First-principles data

AlAsB2P2 (P3m1, No. 156), (11-20) face, 7.0 Å thick film by r2SCAN+D3(BJ) => IP 5.47 eV
AlAs6In5 (Cm, No. 8), tin-for-arsenic substitution (site 3 of 6), 4.17% Sn-doped by PBE => calculated energy separation between the highest filled and lowest empty states 0.000 eV